First-principles data

cubic PtZnIn (F-43m) by r²SCAN+SOC (remark: doubtful: it includes the strain energy of another functional's geometry) → E_f -0.46 eV per atom
triclinic FrSnTe3 (P-1) by HSE06 → E_f -0.55 eV per atom
tetragonal RuCoNi (I4mm) by r²SCAN → E_f 0.17 eV per atom
tetragonal NiCu (I41/amd) by PBEsol → E_f 0.04 eV per atom
orthorhombic BaYNO (Pca21) by SevenNet-0 (machine-learned potential) → E_f -2.02 eV per atom
Sc2FeSi2 (C2/m) by PBEsol → E_f -0.85 eV per atom
monoclinic Cu4MnTe2Se2 (C2) by r²SCAN → E_f -0.27 eV per atom
monoclinic Cd3Zn2Te3Se2 (Cm) by PET-MAD-S 1.6 (machine-learned potential) → E_f -0.65 eV per atom
rhombohedral MnScBiFeO6 (R3) by r²SCAN → E_f -2.13 eV per atom
monoclinic AlInB8P6Sb4 (Pm) by HSE06 (remark: doubtful: it includes the strain energy of another functional's geometry) → E_f 0.05 eV per atom
monoclinic RuIrCu3Al5 (Cm) by HSE06 → E_f -0.50 eV per atom
hexagonal YPtSn (P-62m) by HSE06 (remark: doubtful: it includes the strain energy of another functional's geometry) → E_f -1.28 eV per atom